| Crystal | System | Theory | (1+/2+) level relative to the valence band maximum [eV] | (1−/0) level's depth below the conduction band minimum [eV] |
|---|---|---|---|---|
| α-Li$_2$O | Cu-for-Li substitution (Cu$_{\mathrm{Li}}$) | r2SCAN with HSE06 band edges | 0.28 | 0.03 |